Crystal  Case  Method  Remark  Electric quadrupole coupling constant C_Q of the O-17 nucleus [MHz]
amorphous InGaZnO4 of low density (5.53 g/cm³)  O atom (bonded to 1 In, 1 Ga and 2 Zn; 3.22 Å from the defect) at an O vacancy (charge +2; the missing O was bonded to 2 In and 1 Ga; nearest metals In at 2.4 Å, In at 2.5 Å, Ga at 2.9 Å, Ga at 3.0 Å and Zn at 3.1 Å)  HSE06 on r²SCAN geometries  such values missed their lab check; a learned potential made the glass  -2.33